DFT results

SevenNet-l3i5 (machine-learned potential) predicts that rhombohedral ScAl₃Ga₄O₁₂ in R3, rhombohedral has a ΔE_f of -2.45 eV per atom.
DFT-r2SCAN gives Sb substituting for Si (SbSi) in cubic SrSiO₃ in Pm3̄m, cubic (substitution level 1/8) (remark: doubtful) a ΔE_sub of 5.61 eV.
r²SCAN+D4 predicts that the (11-20) surface of LiCl in P63mc (11.8 Å film) (remark: doubtful: it includes the strain energy of another functional's geometry) has a surface energy σ of 0.29 J m⁻².
r²SCAN+rVV10 predicts that the (0001) surface of α-quartz GeO2 in P3121 (9.6 Å film) (remark: doubtful: it includes the strain energy of another functional's geometry) has a surface energy σ of 0.73 J m⁻².